{"compound": "a-SiO2 with an OH site density of 4.1 sites/nm²", "system": "reaction O-H* + HfCp2Cl2 → O-Hf(C5H5)Cl2* + CpH (HfCp2Cl2 = dichlorobis(cyclopentadienyl)hafnium) at a full inhibitor layer of (dimethylamino)trimethylsilane (bound by SiMe3(NMe2) + H* → SiC3H9* + C2H7N; 2.8 per nm²), cell footprint 1.45 nm², gas pressure set to 10 Pa", "method": "transition-state theory on optB88-vdW//r2SCAN+rVV10", "remark": "not checked against measurements; a higher saddle may lie on the way; a spectator ligand has slipped on or left its metal; one patch of a glass that a learned potential made; the slab has a lower form; with estimated vibrations", "log10 of the net rate per site in s⁻¹, ignoring competing reactions (150 °C)": -38.4, "log10 of the net rate per site in s⁻¹, ignoring competing reactions (250 °C)": -31.7, "log10 of the net rate per site in s⁻¹, ignoring competing reactions (350 °C)": -27.1}
{"compound": "amorphous Si3N4 with 4.3 NH2 and 4.3 NH per nm²", "system": "reaction N-H* + MoCp2H2 → N-MoH2(C5H5)* + CpH (MoCp2H2 = bis(cyclopentadienyl)dihydridomolybdenum) at a full inhibitor layer of acetylacetone (enol) (bound by Hacac + NH2* → C5H7O2* + NH3; 3.4 per nm²), 1.16 nm² cell, gas at 10 Pa", "method": "transition-state theory on HSE06-D3(BJ)//r2SCAN+rVV10", "remark": "not checked against measurements; a structure isn't fully relaxed; from a constrained structure, not a true saddle; its edge-sharing tetrahedra may be unusually reactive; one patch of a glass that a learned potential made; the final products' energy is unknown; the slab has a lower form; with estimated vibrations", "log10 of the net rate per site in s⁻¹, ignoring competing reactions (150 °C)": -88.7, "log10 of the net rate per site in s⁻¹, ignoring competing reactions (250 °C)": -72.1, "log10 of the net rate per site in s⁻¹, ignoring competing reactions (350 °C)": -60.7}